We ran r2SCAN+rVV10 on diarsenic tritelluride (0001) [P3$_1$, no. 144] and found that its surface energy γ is 0.2 J m⁻². We ran r2SCAN+rVV10 on tetragonal SnHg2Sc(001) surface [P4/mmm] and found that its surface energy γ is 0.9 J m⁻². When BaMn$_2$N$_2$ (105) [I4/mmm, no. 139] is calculated with DFT-r2SCAN, the surface energy γ is 1.0 J m⁻². When calcium carbonate (10$\bar{1}$1) [P6$_3$/mmc, no. 194] is calculated with DFT-r2SCAN, the surface energy γ is 0.5 J m⁻². Experimentally, CaCO3 (calcite, R-3c) has a surface energy of 0.23 J/m² (single crystal, (10-11) face, cleavage rhombohedron plane). We ran r2SCAN+rVV10 on Pb$_3$SnTe$_4$ (111) [P4/mmm, no. 123] and found that its surface energy γ is 0.4 J m⁻². We ran DFT-r2SCAN on HfCrP (013) [Pnma, no. 62] and found that its surface energy γ is 2.0 J m⁻². When Nb$_{11}$B$_2$N$_5$ (130) [Pmn2$_1$, no. 31] is calculated with DFT-PBEsol, the surface energy γ is 2.7 J m⁻². When the (10-13) surface of LiCr2Re2F15 [P6322] is calculated with r2SCAN+U (remark: may be polar), the surface energy γ is 0.7 J m⁻². When Ca$_3$Pm$_3$Tl$_2$ON (11$\bar{2}$0) [R3m, no. 160] is calculated with r2SCAN+rVV10, the surface energy γ is 1.1 J m⁻². We ran r2SCAN+rVV10 on LiBiSe$_2$ (210) [Fd$\bar{3}$m, no. 227] and found that its surface energy γ is 0.5 J m⁻². We ran r2SCAN+rVV10 on the (01-12) surface of Bi2SnSb2Se4 [P-3m1] and found that its surface energy γ is 0.5 J m⁻². We ran DFT-r2SCAN on Li$_2$CuNbS$_4$ (100) [I$\bar{4}$, no. 82] and found that its surface energy γ is 0.4 J m⁻². When cubic Fe4Cu3SmO12(100) surface [Im-3] is calculated with r2SCAN+U, the surface energy γ is 1.3 J m⁻². We ran r2SCAN+rVV10 on mercury(II) selenide (110) [P4$_2$/mnm, no. 136] (remark: perhaps lowered by a distortion) and found that its surface energy γ is 0.2 J m⁻². We ran DFT-r2SCAN on the (110) surface of MgHgZn2S4 [I-4] and found that its surface energy γ is 0.6 J m⁻². We ran DFT-r2SCAN on Rb$_4$Ba$_6$Ni$_5$Ir$_5$O$_{30}$ (10$\bar{1}$0) [P$\bar{3}$m1, no. 164] and found that its surface energy γ is 0.8 J m⁻². We ran DFT-r2SCAN on Mn$_2$Fe$_2$Co (10$\bar{1}$7) [R3m, no. 160] and found that its surface energy γ is 2.3 J m⁻². When the (011) surface of RbAg(NO3)F [Pnn2] is calculated with DFT-r2SCAN, the surface energy γ is 0.3 J m⁻². When Li$_3$Mg$_2$Ni$_2$RuO$_8$ (100) [Cmm2, no. 35] is calculated with r2SCAN+U, the surface energy γ is 1.8 J m⁻². We ran DFT-r2SCAN on C14 HfFe$_2$ (10$\bar{1}$3) and found that its surface energy γ is 2.6 J m⁻². We ran r2SCAN+rVV10 on KNaMoO$_2$F$_4$ (112) [P4/nmm, no. 129] and found that its surface energy γ is 0.2 J m⁻². We ran r2SCAN+rVV10 on La$_2$Th$_3$ (0001) [R$\bar{3}$m, no. 166] and found that its surface energy γ is 1.0 J m⁻². We ran DFT-r2SCAN on scandium sesquitelluride (0001) [R$\bar{3}$c, no. 167] and found that its surface energy γ is 0.0 J m⁻². When the (001) surface of ZrF4 [Cmme] is calculated with r2SCAN+rVV10, the surface energy γ is 0.2 J m⁻².